Computed values

Crystal, System, Functional, Remark, Hf 4f7/2 binding energy shift relative to the substrate peak [eV], Initial-state contribution to the Hf 4f7/2 core-level shift relative to the substrate peak [eV], Hf 4f7/2 final-state shift vs. the substrate line [eV]
"hydroxylated monoclinic HfO2(-111), with 2.3 terminal OH and 2.3 bridging OH per nm²", "surface Hf atom (bonded to 6 O, and to S of the adsorbate; 1.8 Å below the adsorbate-free surface's top heavy atom) beside intact adsorbed H2S, coverage 0.76 per nm²", r2SCAN ΔSCF on r2SCAN+rVV10 geometries, "its lab check passed, but had no case like this; less sure for a transition metal in a compound", 0.11, 0.10, 0.01